Computed values

## Y<sub>4</sub>Te<sub>3</sub>S<sub>4</sub> in C2/m, no. 12
DD-RSH-CAM results
calculated band gap E<sub>g</sub>: 2.31 eV

## Hf<sub>2</sub>TiSSe<sub>5</sub> in P3m1, no. 156
HSE06+D3(BJ) results
calculated band gap E<sub>g</sub>: 0.45 eV

## AlBiO4 in P3121
HSE06 hybrid DFT results
calculated band gap E<sub>g</sub>: 2.89 eV

## SrBi<sub>2</sub>O<sub>4</sub> in C2/m, no. 12, (100) biaxial strain, ε = +1.5%
r2SCAN+D3(BJ)-ATM results
calculated band gap E<sub>g</sub>: 3.10 eV

## K<sub>2</sub>ScInO<sub>4</sub> in P2/m, no. 10
GW (G₀W₀@HSE06) results
calculated band gap E<sub>g</sub>: 5.23 eV

## chalcopyrite CuBSe2 in I-42d
CAM-B3LYP results
calculated band gap E<sub>g</sub>: 5.31 eV

## Ti4C2SbTe in P-6m2
HSE06 hybrid DFT results
calculated band gap E<sub>g</sub>: 0.00 eV

## YGaAl2N4 in P-42m
HSE06 hybrid DFT results
calculated band gap E<sub>g</sub>: 3.08 eV